Computed values

vdW-DF2 gives a two-dimensional crystal of BiSbTe3 a theoretical widest gap near the Fermi level of 0.880 eV and a theoretical gap between filled and empty levels of 0.880 eV.
r²SCAN predicts that the (111) surface of Ba2Si (space group Fm-3m) (4.6 Å film) has a mean distance to the nearest neighbour of 3.507 Å, a distance between the film's outermost nuclei of 2.507 Å and a shortest distance between two atoms of 3.507 Å.